GeBr4 (space group I-42m), at 6 GPa; DFT-LDA; hole mass (harmonic mean over directions): 0.964 m_e
InLu5N6 (space group C2/m, No. 12); DFT (PBEsol); hole mass (harmonic mean over directions): 0.374 m_e; shear modulus (Hill average): 131.2 GPa; Young's modulus (Hill average): 317.7 GPa; Poisson's ratio (Hill average): 0.211; longitudinal speed of sound in a polycrystal: 5.598 km/s
SnF4 (space group C2/c); MGGAC (remark: doubtful); hole mass (harmonic mean over directions): 2.593 m_e
Cs2TlCl5 (space group I4mm, No. 107), -1.5% uniaxial strain along [110]; DFT-LDA; hole mass (harmonic mean over directions): 1.595 m_e; energy relative to the unstrained cell: 0.363 meV/atom; uniaxial stress, positive in tension: -0.253 GPa
CdZn4SeTe4 (space group Cm, No. 8), +2.4% shear strain between [0001] and [1-100]; DFT (r2SCAN); hole mass (harmonic mean over directions): 0.306 m_e; energy relative to the unstrained cell: 0.993 meV/atom; shear stress: 0.460 GPa
AlB4P5 (space group Imm2, No. 44); DFT (PBEsol) (remark: doubtful: the gap is so narrow that the bands may be inverted); hole mass (harmonic mean over directions): 0.340 m_e
SrPbSnO4 (space group Cmcm, No. 63); vdW-DF2 (remark: doubtful); hole mass (harmonic mean over directions): 0.632 m_e
GePtO4 (space group I41md); DFT (PBEsol); hole mass (harmonic mean over directions): 1.783 m_e
CClN (space group I4mm, No. 107); DFT-LDA (remark: doubtful); hole mass (harmonic mean over directions): 1.833 m_e
CuAl3As2S2 (space group P-4m2, No. 115); DFT (PBEsol); hole mass (harmonic mean over directions): 0.435 m_e; shear modulus (Hill average): 36.17 GPa; Young's modulus (Hill average): 94.30 GPa; elastic constant C11: 143.9 GPa; elastic constant C12: 36.67 GPa
Pb4MgS3Se2 (space group I4mm, No. 107), +4.5% shear strain between [100] and [001]; r2SCAN+rVV10 (remark: doubtful: the cells may differ in a second way, such as a distortion that only some of them made, so their differences needn't come from the stated change); hole mass (harmonic mean over directions): 0.283 m_e
Na2H4InO4Cl (space group P4/nmm); DFT (PBEsol) (remark: doubtful); hole mass (harmonic mean over directions): 5.871 m_e
C4H3N3 (space group Pc, No. 7), +1.5% uniaxial strain along [001]; rVV10 (remark: doubtful); hole mass (harmonic mean over directions): 4.995 m_e
LiCdBN2 (space group I-4m2, No. 119); DFT (PBEsol); hole mass (harmonic mean over directions): 0.889 m_e; shear modulus (Hill average): 19.17 GPa; Young's modulus (Hill average): 53.36 GPa; elastic constant C11: 107.6 GPa; elastic constant C12: 54.57 GPa
SrGeF (space group R-3m), +4.5% shear strain between [1-100] and [11-20]; MGGAC; hole mass (harmonic mean over directions): 0.951 m_e
Y2NiZnO6 (space group R-3, No. 148); DFT (r2SCAN) (remark: doubtful); hole mass (harmonic mean over directions): 1.861 m_e